Task: estimate the TASK result for near-interface oxygen vacancy in a-SiO2/a-InGaZnO4, structural model 2 (a-InGaZnO4 side, 6.6 Å from interface 1, local coordination 3 Ga + 1 In) (remark: one site in one model; a metastable level in HSE06; the glass itself may hold the carrier; a nearby site is lower; a lower state of another sort isn't counted; a lower structure may be missing; the same calculation in HSE06 missed its lab check).
Answer: Fermi level above the amorphous InGaZnO4 VBM at which charge states +2 and +1 have equal formation energy 1.84 eV

Q: What does TASK give for V_O near the a-Al2O3/a-InGaZnO4 interface (a-InGaZnO4 side, 1.6 Å from interface 2, local coordination 2 In + 2 Zn) (remark: one site in one model; a metastable level in HSE06; the glass itself may hold the carrier; includes a wider rearrangement of the stack; the same calculation in HSE06 missed its lab check)?
A: The Fermi level above the amorphous InGaZnO4 VBM at which charge states +1 and 0 have equal formation energy is 1.66 eV.

Task: estimate the HSE06 result for near-interfacial O_i defect in an a-HfO2/a-InGaZnO4 stack (1.8 Å into the amorphous HfO2 from interface 1, bonded to 3 Hf at charge +2, bonded to 1 Ga + 2 Hf + 1 In at charge -2) (remark: one site in one model; a metastable level; the defect moves or rebonds away from this site; this method missed its lab check).
Answer: Fermi level above the amorphous InGaZnO4 VBM at which charge states +1 and 0 have equal formation energy 1.12 eV, (+1/0) charge transition level below the CBM of amorphous InGaZnO4 1.51 eV, Fermi level above the amorphous HfO2 VBM at which charge states +1 and 0 have equal formation energy 0.81 eV and (+1/0) charge transition level below the CBM of amorphous HfO2 4.75 eV